tetragonal Rh₂IrAl₃ (P4/mmm)
functional: r2SCAN
resistivity times mean free path, ρλ (along c): 24.02 10⁻¹⁶ Ω m²

LaPdIrGe2 (I-4m2), on the lattice of LaCoIrGe2
functional: r2SCAN
resistivity times mean free path, ρλ (along c): 17.45 10⁻¹⁶ Ω m²

hexagonal YAu₃B₂ (P6/mmm), lattice fixed to that of YIr₃B₂
functional: r2SCAN
resistivity times mean free path, ρλ (along c): 7.219 10⁻¹⁶ Ω m²

Cu2Sb (P63/mmc)
functional: PBEsol
resistivity times mean free path, ρλ (along c): 8.808 10⁻¹⁶ Ω m²